First-principles data

At the DFT (PBEsol) level, Yb₂PdIr₃ (R3̄m) shows a calculated band gap Eg of 0.00 eV.